Simulation summary

OH-terminated α-cristobalite SiO$_2$(101) with 4.9 single Si-OH groups per nm², band of the antisymmetric Si-O stretch of O bonded to two Si (one mode per cell) at the reacting site before the step O-SiMe3* + ZrCl4 → O-ZrCl3* + SiMe3Cl (earlier: SiMe3(NMe2) binds at O-H and loses NMe2 as HNMe2), 1.6 nm² cell; rev-vdW-DF2 (remark: such values missed their lab check in r2SCAN+rVV10); harmonic frequency ω: 1042 cm^-1